am-InGaZnO4, O atom (of a hydroxyl; neighbours Ga at 2.09 Å (which has 5 O), In at 2.11 Å (5 O), Zn at 2.23 Å (5 O); H at 0.991 Å; 0.99 Å from the defect) at interstitial H (charge +1; as a hydroxyl; nearest metals In at 2.5 Å, Ga at 2.6 Å, Ga at 2.7 Å, Zn at 2.7 Å and In at 3.0 Å) by r²SCAN ΔSCF (remark: a learned potential made the glass; without the cell's charged background, about 0.2 eV higher per unit of positive charge) -> O 1s core-level shift (CLS) from the mean O binding energy in the pristine film 1.57 eV
low quartz (silicon dioxide), vacant oxygen site neighboring sulfur replacing oxygen, charge 0, atom: O with 2 Si at 1.61 to 1.62 Å, 3.2 Å from the defect by HSE06 ΔSCF on r²SCAN geometries (remark: such values missed their lab check) -> O 1s binding energy shift with respect to the pristine bulk 0.03 eV